## Y4As2PSb [Cmmm]
PET-MAD-S 1.6 (machine-learned potential) results
E_f: -1.72 eV per atom